| formula | symmetry | theory | theoretical free-ion effective moment per f ion at room temperature [μ_B] |
|---|---|---|---|
| Pr<sub>2</sub>O<sub>2</sub>Te | No. 139 | the free ion's multiplets | 3.6 |
| UNi<sub>5</sub> | No. 216 | the free ion's multiplets | 3.7 |
| CeNiSn | No. 62 | the free ion's multiplets | 2.6 |
| CeRh<sub>6</sub>Si<sub>4</sub> | No. 187 | the free ion's multiplets | 2.6 |